rev-vdW-DF2 gives the band of the O-H stretch of weakly hydrogen-bonded OH bonded to Si (the lower in wavenumber of 2 such; one mode per cell) at the reacting site before the step Al-O-H* + HfCl4 → Al-O-HfCl3* + HCl (earlier: AlMe3 monomer binds at O-H and loses Me as CH4, then H2O replaces the grafted group's Me with OH, releasing CH4 (twice)) on Q³ α-cristobalite SiO₂(101) surface (4.9 SiOH nm⁻²) (slab model with a cell area of 1.6 nm²) (remark: such values missed their lab check in r2SCAN+rVV10) a harmonic frequency of 3549 cm⁻¹.